Calculated properties

r²SCAN predicts that an O atom (bonded to 1 Ga and 3 Zn; 3.69 Å from the defect) at an O vacancy holding two H (charge 0; as two H on metals; the missing O was bonded to 1 Ga and 2 Zn; nearest metals Ga at 1.9 Å, Zn at 1.9 Å, Zn at 2.1 Å, Zn at 3.1 Å and Ga at 3.3 Å) in amorphous mixed oxide of indium, gallium and zinc in the atomic proportions 1:1:2 (remark: not checked against measurements; a learned potential made the glass; with the core hole its sign may differ) has a ΔE_B(O 1s, initial state) with respect to the pristine-film O average of 0.14 eV and a ΔE_B(O 1s, initial state) with respect to the same site in the defect-free cell of -0.03 eV.
LAK with a full core hole on r2SCAN geometries predicts that an O atom (neighbours Zn at 1.96 Å (which has 4 O), Zn at 1.98 Å (5 O), In at 2.13 Å (5 O), Zn at 2.23 Å (4 O)) in amorphous indium-zinc oxide (1:5 In:Zn) (quenched sample no. 2, free of defects, convolved with a 1 eV broadening function, energies calibrated on the observed peak of ZnO) (remark: such values missed their lab check; a learned potential made the glass) has an O K-edge absorption threshold (taken at a cross-section of 0.25 Mb) of 531.43 eV, a centre of gravity of the oxygen K-edge X-ray absorption spectrum over 528–548 eV of 538.58 eV, an energy of the 1st of 3 peaks in the oxygen K-edge X-ray absorption spectrum of 532.8 eV, an O K-edge absorption peak energy (2nd of 3 peaks) of 534.5 eV and a photon energy at the 3rd of 3 O K-edge absorption maxima of 544.0 eV.
r2SCAN on HSE06 geometries predicts that a defect pair of substitutional tungsten on the indium site and substitutional lithium on the zinc site in InGaZnO₄ (P2/m) (Ga and Zn ordered in rows, charge +1, spin 1/2, on the In site with 6 O at a mean 2.19 Å, about C1 symmetry, nucleus: O with 1 W at 2.00 Å, 1 Zn at 2.06 Å and 2 In at 2.22 to 2.24 Å, 2.0 Å from the atom with the most spin) (remark: sensitive to the k-mesh; in a test radical the isotropic part was over 25% off the all-electron value) has an a_iso(¹⁷O) of -9.34 MHz and a ¹⁷O dipolar hyperfine coupling T (A∥ = a_iso + 2T) of -5.49 MHz.
HSE06 predicts that substitutional technetium on the titanium site in tetragonal SrTiO₃ (I4/mcm) (charge 0, spin 3/2, about C1 symmetry, nucleus: Ti with 6 O at 1.88 to 2.05 Å, 3.9 Å from the atom with the most spin, mean of 3 alike) (remark: not checked against measurements; some of the distortion may be the host's own) has a nuclear quadrupole coupling constant C_Q of ⁴⁷Ti of 3.05 MHz and a η_Q of 0.46.
HISS predicts that Sc on Si's site next to a vacancy of Si in 4H-SiC (P63mc) (on the hexagonal site of Si and the quasi-cubic site of Si, net spin 3 μB at charge -2 and 2 μB at charge -3) (remark: the same atoms are lower as another defect; the spin is unsure; the pair isn't bound at some charges) has a mass-weighted lattice relaxation ΔQ between the -2 and -3 charge states of 1.81 amu^½ Å and a max. atomic displacement, -2/-3 of 0.20 Å.
r²SCAN gives an unsupported Ø 1.01 nm nanowire with [100] axial orientation, made of TaC (Fm-3m) (32-atom Ta₁₆C₁₆ repeat unit, axial transport at 300 K, atomic-sphere projection) a ballistic conductance projected onto the under-coordinated atoms, normalised to the total of 70.0 %.
transition-state theory on PBEsol with r2SCAN+rVV10's prefactor predicts that the Zn adatom on single-layer 1T-SnS₂ (remark: the same calculation in r2SCAN+rVV10 missed its lab check on barriers) has a rate constant k_hop(25 °C) per path, easiest direction of 0.018 s⁻¹, a rate constant k_hop(100 °C) per path, easiest direction of 15 s⁻¹, a rate constant k_hop(250 °C) per path, easiest direction of 32000 s⁻¹ and a rate constant k_hop(400 °C) per path, easiest direction of 2.2e+06 s⁻¹.
rev-vdW-DF2 predicts that the band of the Si-N stretch of NH2 bonded to Mo and Si (one mode per cell) at the reacting site after the step Mo(CO)6 → Mo(CO)5* + CO on β-Si₃N₄(0001) with 6.0 NH₂/nm² and 6.0 NH/nm² (1.5 nm² surface cell) (remark: the product may have lower forms) has an average length of the bonds undergoing the stretching vibration of 1.787 Å.
RPBE//r2SCAN+rVV10 gives the reaction SiH2Cl* → SiH2* + Cl* (decomposition of an adsorbed fragment; the group's Cl moves to a surface Ge atom that is bonded to its site, and its Si atom bonds to a surface Ge atom that is bonded to its site) at neighbouring atoms of two dimers in one row (Ge-SiH2Cl and Ge-Cl) on Ge(001) 2×1 surface without co-adsorbates (2.56 nm² supercell) (remark: not checked against measurements; the reference surface relaxed to a lower form) an E_rxn of 0.52 eV and a reaction energy to the product, at the best site found of 0.21 eV.
r²SCAN predicts that an unsupported Ø 1.07 nm nanowire with [0001] axial orientation, made of Ti (P6₃/mmc) (24 atoms per unit cell, T = 300 K, transport along the wire axis) (remark: not checked against measurements; magnetic here, unlike the bulk, perhaps spuriously; functionals differ widely on its moments) has a ballistic Landauer conductance of 5.04 G₀, an area-normalized ballistic conductance of 0.436 ×10¹⁵ S/m², a ballistic conductance per unit area relative to bulk of 0.635, a fraction of bulk conductivity at the same constant scattering time of 0.453 and a relative contribution of the higher-conductance spin channel to the ballistic conductance of 50 %.
LAK on r2SCAN geometries predicts that an O atom (bonded to 2 Ga and 1 Zn; 3.72 Å from the defect) at an O vacancy holding two H (charge 0; as two H on metals; the missing O was bonded to 2 Ga and 1 Zn; nearest metals Ga at 1.7 Å, Ga at 1.9 Å, Zn at 2.0 Å, Zn at 3.0 Å and Ga at 3.1 Å) in amorphous gallium-zinc oxide (2:1 Ga:Zn) (remark: such values missed their lab check; a learned potential made the glass) has a ¹⁷O quadrupole coupling constant (C_Q) of 5.38 MHz.
HSE06 on r2SCAN geometries gives an In atom (bonded to 5 O; 3.68 Å from the defect) at interstitial H (charge -1; as H on metal; nearest metals Ga at 1.7 Å, Ga at 1.9 Å, In at 3.3 Å, Ga at 3.4 Å and Ga at 3.4 Å) in amorphous In-Ga oxide (In:Ga = 1:2) (remark: such values missed their lab check, which had only other elements; a learned potential made the glass; usually not the lowest form at this charge) a QCC C_Q for In-115 of 260 MHz.
harmonic transition-state theory on r2SCAN+rVV10//rev-vdW-DF2 predicts that the reaction Ru(CH2CHCHCH2)(PhEt)* → Ru(PhEt)* + CH2CHCHCH2* on Ru(0001) precovered with 10.1 H per nm² (1.59 nm² cell, PhEt: ethylbenzene) (remark: the same calculation in rev-vdW-DF2 missed its lab check on clean surfaces' barriers; an adsorbate's ring lies on the surface, and has nearly left its metal; the barrier may be far too high, as the path may not begin at the reactant's lowest pose; the search may have missed a lower arrangement of the layer; the saddle is mainly another motion than the bond's breaking; may be too fast, as any rise to the separated fragments isn't counted) has a log10 of the rate constant of the forward reaction in s⁻¹ at 200 °C of -5.5, a log10 of the rate constant of the forward reaction in s⁻¹ at 300 °C of -2.0 and a log10 of the rate constant of the forward reaction in s⁻¹ at 400 °C of 0.4.
r2SCAN molecular dynamics gives one impact of a neutral 15 eV Ar atom on initially bare W(110), after adding 14.2 O per nm² (incident along the normal, aimed at a point 0.1 Å from the highest atom, which is O, on a line that passes 0.11 Å from O 1.2 Å above the top and 1.60 Å from W at the top, slab at 0 K) (remark: not checked against measurements; one trajectory, not a mean) a final count N_broken of broken slab bonds of 0.00.
r²SCAN predicts that the 12 O atoms (those within 4 Å of the defect) at an O vacancy (charge 0; the missing O was bonded to 2 Ga and 1 Zn; nearest metals Ga at 1.7 Å, Ga at 1.7 Å, Zn at 2.8 Å, Ga at 3.2 Å and Ga at 3.3 Å) in amorphous mixed oxide of indium, gallium and zinc in the atomic proportions 1:3:2 (remark: not checked against measurements; a learned potential made the glass) has an average initial-state O 1s BE shift vs. the same atoms in the defect-free cell of 0.02 eV.
rev-vdW-DF2 predicts that the band of the symmetric Ir-O stretch of OH bonded to two Ir (one mode per cell) at the reacting site before the step OH* → O* + H* (earlier: OH is adsorbed alone) on bare Ir(111) surface (1.0 nm² surface cell) (remark: such values missed their lab check in r2SCAN+rVV10) has a band position (harmonic approximation) of 418 cm⁻¹.
a mean-field microkinetic model on rev-vdW-DF2 (worse than guessing on published processes) gives thermal ALD of Al₃Ta on Al-terminated Al₃Ta(110) using Ta(CH₃O)₅ followed by Al(N(CH₃)₂)3 and then H₂ (doses: 10 Pa for 2 s then 100 Pa for 10 s then 100 Pa for 10 s, with 5 s purges) (remark: this model missed its lab check; the model has no sink for the precursor's carbon, so any that stays limits growth; saturation is unsure, as dense layers rebuild the surface; no growth of Al3Ta, with solid TaC favoured; that may be false, as this functional puts deposition too far uphill; the co-reactant alone keeps depositing its own metal; not yet steady; a gap in growth may be false, as a full layer can jam in the model) a net growth per cycle (GPC) of Al at 400 °C of -0.021 atoms/nm² and a net growth per cycle (GPC) of Ta at 400 °C of 0.011 atoms/nm².
HSE06 predicts that a defect pair of a boron vacancy and substitutional tin on the boron site in zincblende BN (most stable configuration on the diffusion path) (remark: not checked against measurements) has a relaxation volume of the defect with charge -2, electron chemical potential at the VBM of 16.7 Å^3 and a relaxation volume of the defect with charge -2, electron chemical potential at the CBM of 15.6 Å^3.
RPBE at r2SCAN's lattice predicts that a defect pair of substitutional nitrogen on the oxygen site and substitutional lanthanum on the hafnium site in ordered Hf₀.₅Zr₀.₅O₂ (Pc) (polar orthorhombic phase, Hf and Zr in alternate (001) planes, charge +2, at a 4-fold site of O, C1 symmetry, local vibrational mode: the highest of 2) (remark: its lab check passed, but had no case like this) has a harmonic wavenumber ν̃ of 937 cm⁻¹.
G0W0@ωB97X-D3(BJ)//ωB97X-D3(BJ) gives gaseous (CH2SiH2)3 (name: 1,3,5-trisilacyclohexane) an electron binding energy of occupied level 7, numbered downward from the highest with degenerate levels taken together of 15.1 eV, an electron binding energy of occupied level 8, numbered downward from the highest with degenerate levels taken together of 16.6 eV and an electron binding energy of occupied level 9, numbered downward from the highest with degenerate levels taken together of 17.0 eV.
PBEsol on HSE06 geometries gives substitutional technetium on the zinc site in wurtzite ZnO (charge +2, spin 1/2, about Cs symmetry, nucleus: Zn with 4 O at 1.97 to 2.02 Å, 3.42 Å from the atom with the most spin) (remark: the ground state is unsure; the isotropic part lacks core polarization) a ⁶⁷Zn isotropic hyperfine interaction A_iso of 10.8 MHz and a Zn-67 anisotropic HFCC A_dip (A∥ = A_iso + 2A_dip) of 0.69 MHz.
B3LYP-D4/C-PCM gives the intermediate of wet-chemical oxidation of the Si-Si bond of the Si cluster model Si(SiH₃)₂F-SiH₃ by aqueous H₂SO₅ (3 further explicit waters, etchant at 1 mol/L, its parts already together, multistep oxidation; at this point: adduct) an internuclear distance of the scissile Si–Si bond to the leaving group of 2.372 Å, a Si–O distance to the incoming group of 1.884 Å and a ∠(new bond, bond to LG) of 81 degrees.
ωB97M-V//r2SCAN+rVV10 gives the ligand transfer F* + HBr → Br* + HF, which hands Br to a top Ca atom (originally bonded to 7 F) on (111) surface of CaF₂ (1.52 nm² supercell) (remark: not checked against measurements) an energy of the lowest-energy bound state located relative to the separated reactants of -0.86 eV and a ΔE (most strongly bound state found → separated products) of 0.58 eV.
HSE06 on r2SCAN geometries gives an O atom (bonded to 2 Ga and 1 Zn; 3.94 Å from the defect) at an O vacancy (charge 0; the missing O was bonded to 3 Ga and 1 Zn; nearest metals Ga at 1.4 Å, Ga at 1.8 Å, Zn at 2.6 Å, Ga at 2.8 Å and Ga at 3.5 Å) in amorphous gallium-zinc oxide (5:1 Ga:Zn) (remark: such values missed their lab check; a learned potential made the glass; includes a lasting rearrangement of the glass) a ¹⁷O quadrupole coupling constant (C_Q) of -5.30 MHz.